Calculated properties

| Crystal | Space group | Method | Result |
|---|---|---|---|
| MnSbS2Cl | Pnma | hybrid DFT (HSE06) | calculated bandgap energy 2.55 eV |
| titanium nitride fluoride (TiNF) | P4/nmm | r2SCAN+D4 | theoretical density 3.95 g/cm^3; DOS(E_F) 0.033 per eV per atom |
| RhBe5 | F-43m | DFT (r2SCAN) | theoretical density 4.70 g/cm^3; energy relative to competing phases -44 meV per atom; DOS(E_F) 0.26 per eV per atom |
| TiWB4 | Immm | DFT (r2SCAN) | theoretical density 8.89 g/cm^3; atomization energy per atom 6.89 eV per atom; DOS(E_F) 0.30 per eV per atom |